Compound  Symmetry  Case  Functional  MLIP molecular adsorption energy of H2O (MLIP-relaxed structures) [eV]
Ti3InN(100) surface  Pm-3m  -  PET-MAD  -0.73
ScZr6N8(100) surface  Fm-3m  -  PET-MAD  -1.10
V3Mo3Ge2(10-11) surface  R32  -  PET-MAD  -0.83
Ti3SnC2 MAX phase  P63/mmc  (0001) surface  PET-MAD  -0.95